First-principles data

- gas-phase reaction SiH2I2 + CH3CH2OH → SiH2IOCH2CH3 + HI: ωB97M-V//ωB97X-D3(BJ) Eckart tunneling factor at the highest transition state (100 °C) 1, Eckart tunneling factor at the highest transition state (200 °C) 1, Eckart tunneling factor at the highest transition state (300 °C) 1, Eckart tunneling factor at the highest transition state (400 °C) 1
- protolysis reaction Ti(CH3)Cl3(g) + (CH3)3CNH2(g) → Ti((CH3)3CNH)(CH3)Cl2(g) + HCl(g): ωB97M-V//ωB97X-D3(BJ) Eckart tunneling factor at the highest transition state (100 °C) 1.3, Eckart tunneling factor at the highest transition state (200 °C) 1.2, Eckart tunneling factor at the highest transition state (300 °C) 1.1, Eckart tunneling factor at the highest transition state (400 °C) 1.1